DFT (r2SCAN) predicts that the nitrogen–aluminum complex (N_i–Al_Ga) in wurtzite gallium mononitride (P6_3mc) (charge -1, C1 symmetry, local vibrational mode: the 2nd highest of 8) has a fraction of the mode's kinetic energy localized on the defect's N atom of 0.41, a fraction of the mode's kinetic energy on one N atom 1.49 Å from the defect N atom of 0.28, a fraction of the mode's kinetic energy on one N atom 1.93 Å from the defect Al atom of 0.17, a fraction of the mode's kinetic energy localized on the defect's Al atom of 0.03 and a polar angle θ of the displacement relative to c (defect N) of 51 degrees.
DFT (r2SCAN) predicts that the hydrogen–hydrogen complex (H_i–H_i) in beta-gallia (charge 0, Cs symmetry, local vibrational mode: the 3rd highest of 4, mainly a rattling of the whole H2 molecule) (remark: the structure may be metastable in r2SCAN) has a mode kinetic energy fraction on one of the two defect H atoms of 0.75 and a proportion of the vibrational mode's kinetic energy carried by the other atom of the defect's H pair of 0.14.
DFT (r2SCAN) gives the nitrogen–hydrogen complex (N_i–H_i) in 4H-carborundum (4H polytype, charge 0, Cs symmetry, local vibrational mode: the 7th highest of 8, in a phonon gap) a fraction of the mode's kinetic energy localized on the defect's H atom of 0.02.
DFT (r2SCAN) gives substitutional nitrogen (N_Ge) in diamond-cubic germanium (at the measured lattice, charge -1, C3v symmetry, local vibrational mode: the only one, 2-fold degenerate) (remark: may depend on the cell's size and k-points) a fraction of the mode's kinetic energy localized on the defect's N atom of 0.92, a fraction of the mode's kinetic energy on a Ge atom 1.95 Å from the defect's N atom (largest fraction among 3 such atoms) of 0.03, a 2nd largest fractional contribution to the mode kinetic energy among the 3 Ge neighbours 1.95 Å away from the N of the defect of 0.03 and a 3rd highest kinetic energy distribution (KED) fraction among the 3 germanium atoms 1.95 Å from the defect's nitrogen of 0.03.
DFT (r2SCAN) gives the magnesium–carbon complex (Mg_Hf–C_O) in baddeleyite-type hafnium dioxide (charge +2, at a 3-fold site of O, C1 symmetry, local vibrational mode: the 2nd highest of 3, mainly a stretch of O-C) a fraction of the mode's kinetic energy localized on the defect's C atom of 0.60, a fraction of the mode's kinetic energy on one O atom 1.33 Å from the defect C atom of 0.33 and a fraction of the mode's kinetic energy on one O atom 1.31 Å from the defect C atom of 0.06.
DFT (r2SCAN) predicts that the oxygen–nitrogen complex (O_i–N_i) in diamond cubic elemental silicon (Fd-3m) (charge -1, Cs symmetry, local vibrational mode: the 5th highest of 5, mostly of atoms other than the defect's O and N) has a fraction of the mode's kinetic energy on a Si atom 1.64 Å from the defect's O atom of 0.42, a fraction of the mode's kinetic energy on a Si atom 1.74 Å from the defect's N atom of 0.23 and a fraction of the mode's kinetic energy on a Si atom 1.75 Å from the defect's N atom of 0.21.
DFT (r2SCAN) predicts that the carbon–boron complex (C_Si–B_Si) in quartz (silicon(IV) oxide) (P3_221) (charge 0, C1 symmetry, local vibrational mode: the 2nd highest of 6) has a fraction of the mode's kinetic energy localized on the defect's B atom of 0.54, a fractional contribution to the mode's kinetic energy from the larger contributor of 2 oxygen atoms 1.36 Å from the defect's boron of 0.20, a mode kinetic energy fraction on O at 1.36 Å from the defect B atom (lower value of 2 such neighbors) of 0.14 and a polar angle θ of the displacement relative to c (defect B) of 60 degrees.
DFT (r2SCAN) gives the silicon–nitrogen complex (Si_Ga–N_O) in InGaZnO4 (indium gallium zinc oxide) (P2/m) (Ga and Zn ordered in rows, charge 0, C1 symmetry, local vibrational mode: the highest of 4, shared by the defect's N and Si) a fraction of the mode's kinetic energy localized on the defect's N atom of 0.66 and a fraction of the mode's kinetic energy localized on the defect's Si atom of 0.30.
DFT (r2SCAN) predicts that the carbon interstitial (C_i) in zinc-blende SiGe (an ordered alloy, charge +1, C2v symmetry, local vibrational mode: the 2nd highest of 4, mainly a stretch of Ge-C) has a fraction of the mode's kinetic energy localized on the defect's C atom of 0.88, a fraction of the mode's kinetic energy on a Ge atom 1.87 Å from the defect's C atom of 0.09 and an angle between ⟨100⟩ and the displacement of the defect C atom of 0 degrees.
DFT (r2SCAN) gives the vacancy–nitrogen complex (V_O–N_O) in Si2N2O (disilicon dinitride oxide) (Cmc2_1) (charge +1, Cs symmetry, local vibrational mode: the 2nd highest of 2, in a phonon gap) (remark: the structure may be metastable in r2SCAN; may lie within the host's longitudinal optical band) a squared amplitude of the normalised mass-weighted eigenvector on a Si atom 1.61 Å from the defect N, larger of 2 such values of 0.29, a squared amplitude of the normalised mass-weighted eigenvector on a Si atom 1.61 Å from the defect N, smaller of 2 such values of 0.29 and a fraction of the mode's kinetic energy localized on the defect's N atom of 0.12.
DFT (r2SCAN) gives the carbon–carbon complex (C_O–C_O) in monoclinic zirconium oxide (P2_1/c) (charge +4, at a 3-fold site of O, C1 symmetry, local vibrational mode: the highest of 3, shared by the defect's C and C) a proportion of the vibrational mode's kinetic energy carried by the other atom of the defect's C pair of 0.53 and a mode kinetic energy fraction on one of the two defect C atoms of 0.46.
DFT (r2SCAN) gives the hydrogen–oxygen complex (H_i–O_N) in wurtzite aluminium nitride (P6_3mc) (charge 0, Cs symmetry, local vibrational mode: the 3rd highest of 3) a fraction of the mode's kinetic energy localized on the defect's H atom of 0.94 and a polar angle θ of the displacement relative to c (defect H) of 12 degrees.